Within DFT (PBEsol), Ti2SeS (Pmc21) (1 + 1 superlattice) (remark: doubtful: the average over energy may be far from the value at the Fermi level itself, and can even change the other way) is found to have a near-Fermi-level density of states (DOS, window half-width ≈ 0.4 eV) of 0.598 states/eV per atom.

VCr (Pm-3m) (1 + 1 superlattice) was studied in revPBE, where its near-Fermi-level density of states (DOS, window half-width ≈ 0.4 eV) equals 0.884 states/eV per atom, its isotropically averaged Drude plasma energy equals 7.481 eV and its ρ × λ (directional average) equals 5.616 10⁻¹⁶ Ω m².

Within DFT (r2SCAN), Ni4SiGe3 (Pm) is found to have a near-Fermi-level density of states (DOS, window half-width ≈ 0.4 eV) of 0.297 states/eV per atom.

Within r²SCAN+SOC, ZrWGe2Si2 (Amm2) is found to have a near-Fermi-level density of states (DOS, window half-width ≈ 0.4 eV) of 0.325 states/eV per atom.

TaInSeS (Pmm2) (3 + 3 superlattice) was studied in DFT (PBEsol), where its near-Fermi-level density of states (DOS, window half-width ≈ 0.4 eV) equals 0.370 states/eV per atom.

BiFeO3 (R3c) was studied in DFT-LDA (remark: not the ground state), where its near-Fermi-level density of states (DOS, window half-width ≈ 0.4 eV) equals 0.563 states/eV per atom, its spin polarisation in the vicinity of the Fermi level equals -54.33 % and its maximum spin magnetic moment on a single atom equals 3.095 μB. When BiFeO3 (R3c) is measured, the ordered moment is 3.75 μB (R3c, for Fe).

ZrNbCN (P4mm) (4 + 4 superlattice) was studied in DFT (PBEsol), where its near-Fermi-level density of states (DOS, window half-width ≈ 0.4 eV) equals 0.353 states/eV per atom.

IrNiCu2 (P3m1) was studied in DFT (PBE), where its near-Fermi-level density of states (DOS, window half-width ≈ 0.4 eV) equals 0.993 states/eV per atom, its spin polarisation in the vicinity of the Fermi level equals -18.28 % and its maximum spin magnetic moment on a single atom equals 0.531 μB.

Within DFT (r2SCAN), CoNiCu (P3m1) is found to have a near-Fermi-level density of states (DOS, window half-width ≈ 0.4 eV) of 0.879 states/eV per atom, a spin polarisation in the vicinity of the Fermi level of -68.84 % and a maximum spin magnetic moment on a single atom of 2.004 μB.

Within PBE+SOC, TaNbN2 (P-3m1) is found to have a near-Fermi-level density of states (DOS, window half-width ≈ 0.4 eV) of 0.188 states/eV per atom.

Within DFT (PBEsol), Fe2CoAg (Pmmm) is found to have a near-Fermi-level density of states (DOS, window half-width ≈ 0.4 eV) of 0.852 states/eV per atom, a spin polarisation in the vicinity of the Fermi level of -55.38 % and a maximum spin magnetic moment on a single atom of 2.664 μB.

CrN (P63/mmc) was studied in WC, where its near-Fermi-level density of states (DOS, window half-width ≈ 0.4 eV) equals 0.594 states/eV per atom.